PBEsol + Kubo-Greenwood run on W₅Si₃ (I4/mcm), randomly distributed W vacancies, W-site fraction 10%, overall site fraction 6.2/100, no phonons, direction-averaged (remark: not checked against measurements; spin-orbit coupling, which is left out, would probably raise it) finished: residual (zero-temperature) resistivity = 168 μΩ-cm, specific residual resistivity of the defects ρ_0/c = 27 μΩ cm per % of sites